{"compound": "bare Al(111)", "system": "surface Al atom (bonded to H and 9 Al; level with the adsorbate-free surface's top heavy atom) beside the adsorbed product of the step OMe* → H2C=O* + H* (earlier: OMe is adsorbed alone), coverage 0.91 per nm²", "method": "RPBE ΔSCF on r²SCAN+rVV10 geometries", "remark": "its lab check passed, but had no case like this; the product may have lower forms", "binding energy of the Al 2p3/2 photoemission line (zero at the Fermi level, calibrated using one measured line) [eV]": 72.78, "ΔBE(Al 2p3/2) vs. the substrate peak [eV]": 0.13}